Crystal & Symmetry & Theory & ΔE$_{f}$ [eV atom⁻¹] \\
\hline
AgCuO$_{2}$ & C2/m & r2SCAN+rVV10 & -0.5 \\